Calculated properties

crystal & symmetry & case & functional & remark & result & experimental value \\
\hline
KBr2Cl & Cm & sulfur atom occupying a bromine lattice site (S_Br) (3-fold site), 1 in 16 & PBEsol & - & lattice parameter along the a axis 9.813 angstrom; length of lattice vector b 4.741 angstrom; length of lattice vector c 6.445 angstrom; average distance from the dopant site to its nearest neighbor 2.190 angstrom; change in average atomic volume 0.761 % & - \\
Nb2WMo3 & Cmmm & (010) surface, 20.2 Å film & r2SCAN & - & average nearest-neighbor distance ⟨d_NN⟩ 2.724 angstrom; film thickness measured between the outermost atomic centers 18.11 angstrom; separation of the closest pair of atoms 2.628 angstrom & - \\
Sr3Ga2As4 & C2/m & cadmium atom occupying a gallium lattice site (Cd_Ga), 1 in 6 & HSE06 & - & substitution energy E_sub 0.6 eV & - \\
LaIrSiP & P4/nmm & neutral phosphorus monovacancy (V_P), 32-atom cell & r2SCAN-L & - & mean density of states in a window of roughly ±0.4 eV centred on E_F 0.366 states/eV per atom & - \\
SrCrNiP2 (100) surface & I-4m2 & 7.6 Å film & r2SCAN & doubtful & calculated VBM–CBM gap 0.0 eV & - \\
MgSbSe2I (100) surface & C2/m & 6.6 Å film & PBEsol & - & calculated VBM–CBM gap 0.9 eV & - \\
RhCoNiAl3 & P4mm & platinum atom occupying a rhodium lattice site (Pt_Rh), 1 in 4 & PBEsol & - & mean density of states in a window of roughly ±0.4 eV centred on E_F 0.448 states/eV per atom; spin polarization around the Fermi energy 4.03 %; maximum spin magnetic moment on a single atom 0.492 μB & - \\
ordered In0.25Ga0.75Te0.5S0.5 & Cm & - & HSE06+D3 & - & volume per atom 27 Å3/atom & - \\
Mg2CdN2 (110) surface & I4/mmm & 4.4 Å film & HSE06 & - & calculated minimum vertical band gap 1.492 eV & - \\
Heusler ScCu2Ga (110) surface & - & 6.5 Å film & PBEsol & - & work function 4.1 eV & - \\
Ba2Au4Ga3Sb & C222 & lanthanum atom occupying a barium lattice site (La_Ba), 1 in 6 & r2SCAN & - & substitution energy E_sub -0.2 eV & - \\
cubic spinel zinc germanate & - & - & PBEsol & - & ρ 6.112 g/cm3; average nearest-neighbor distance ⟨d_NN⟩ 1.879 angstrom; lattice parameter along the a axis 8.345 angstrom; average distance d_avg from Zn to the 6 nearest atoms 2.095 angstrom & Zn2GeO4 (hexagonal, R-3): density 4.82 g/cm³ \\
Mg6Si2N & Fm-3m & - & PET-OMat-S (machine-learned potential) & without LO-TO splitting & highest Γ-point phonon frequency 521 cm-1 & - \\
ordered Rb1.5K0.5ZnGe & Pm & cesium atom occupying a rubidium lattice site (Cs_Rb) (site 3 of 3), 1 in 12 & PBEsol & - & substitution energy E_sub 0.0 eV & - \\
Sr2ZnWO6 & I4/m & (100) surface, 5.5 Å film & r2SCAN & - & electron affinity (EA) 1.7 eV & - \\
SrIr2Si2 (100) surface & I4/mmm & 8.2 Å film & HSE06 & - & calculated VBM–CBM gap 0.0 eV & - \\
La2IrAg (10-10) surface & R-3m & 12.1 Å film & r2SCAN & doubtful: the cells may differ in a second way, such as a distortion that only some of them made, so their differences needn't come from the stated change & work function 2.7 eV & - \\
Ta2Fe3Co (10-10) surface & P63/mmc & 4.1 Å film & EAM (force field) & - & surface energy γ 2.5 J/m² & - \\
ScZr2N3 & P-3m1 & (10-10) surface, 5.5 Å film & r2SCAN+SOC & - & mean density of states in a window of roughly ±0.2 eV centred on E_F 0.496 states/eV per atom & - \\
Ir2PtNiAl4 (110) surface & P4mm & 4.2 Å film & HSE06 & - & work function 5.0 eV & - \\
Zr3CuAl3Si2 & P31m & neutral antisite silicon on the aluminum sublattice (Si_Al), 54-atom cell & WC & - & mean density of states in a window of roughly ±0.4 eV centred on E_F 0.405 states/eV per atom & - \\
Ca2PtPd3Si4 & C222 & bismuth atom occupying a silicon lattice site (Bi_Si) (site 3 of 3), 1 in 12 & r2SCAN & - & substitution energy E_sub 1.0 eV & - \\
triclinic CaGe2O5 & - & tungsten atom occupying a germanium lattice site (W_Ge) (site 2 of 3), 1 in 12 & HSE06 & - & lattice parameter along the a axis 5.442 angstrom; length of lattice vector b 5.593 angstrom; length of lattice vector c 6.965 angstrom; average distance from the impurity site to the 6 nearest atoms 2.016 angstrom; change in average atomic volume 1.746 % & - \\
ordered Mg0.5Cd0.5S0.5Te0.125Se0.375 & I4/mmm & - & PBEsol & - & volume per atom 21 Å3/atom & - \\